First-principles data

[HSE06 on r²SCAN+rVV10 geometries] antipolar orthorhombic (Pbca) Hf0.5Zr0.5O2 with La on 6.25% of the cation sites and Ta on 6.25% of the cation sites, stress-free, one quasi-random Hf14Zr14La2Ta2O64 cell (remark: not checked against measurements): highest occupied state relative to that of the ferroelectric Pca2_1 phase (anion alignment) = -0.03 eV, CBM relative to the polar Pca21 phase's CBM, anion-aligned = -0.11 eV
[HSE06 on r²SCAN+rVV10 geometries] antipolar o-HfO2 (Pbca) with 9.38% Ca cation substitution compensated by 4.69% vacancies on the O sublattice, stress-free, one quasi-random Hf29Ca3O61 cell (remark: not checked against measurements; the polar phase is strongly distorted; a more distorted form of the stress-free polar phase is lower): highest occupied state relative to that of the ferroelectric Pca2_1 phase (anion alignment) = -0.08 eV, CBM relative to the polar Pca21 phase's CBM, anion-aligned = 0.05 eV